Calculated properties

RuAl in Pm$\bar{3}$m, H adatom on the (110) surface, unreconstructed vicinal (5 4 $\bar{1}$) surface, steps along [1$\bar{1}$1], terrace width 10.9 Å, one H atom per 10.3 Å of step length | RPBE on rescaled PBEsol geometries (remark: the same calculation in r2SCAN+rVV10 missed its lab check; the binding is too near zero to tell its sign) | step binding energy (most stable step site vs. most stable terrace site, positive if the step is favored): -0.04 eV | ΔE$_{step}$ per unit step length (H, terrace → step): 3 meV/Å | log₁₀(θ$_{step}$/θ$_{terrace}$) for the most favorable step and terrace sites in the dilute Boltzmann limit at 25 °C: -0.6 | log₁₀(θ$_{step}$/θ$_{terrace}$) for the most favorable step and terrace sites in the dilute Boltzmann limit at 200 °C: -0.4 | log₁₀(θ$_{step}$/θ$_{terrace}$) for the most favorable step and terrace sites in the dilute Boltzmann limit at 400 °C: -0.3
Mo in Im$\bar{3}$m, zinc impurity atom on the (110) facet, unreconstructed vicinal (5 4 $\bar{1}$) surface, steps along [1$\bar{1}$1], terrace width 11.5 Å, one Zn atom per 8.1 Å of step length | r2SCAN+rVV10 on rescaled PBEsol geometries (remark: this method missed its lab check) | step binding energy (most stable step site vs. most stable terrace site, positive if the step is favored): 0.28 eV | ΔE$_{step}$ per unit step length (Zn, terrace → step): -34 meV/Å | log₁₀(θ$_{step}$/θ$_{terrace}$) for the most favorable step and terrace sites in the dilute Boltzmann limit at 25 °C: 4.8 | log₁₀(θ$_{step}$/θ$_{terrace}$) for the most favorable step and terrace sites in the dilute Boltzmann limit at 200 °C: 3.0 | log₁₀(θ$_{step}$/θ$_{terrace}$) for the most favorable step and terrace sites in the dilute Boltzmann limit at 400 °C: 2.1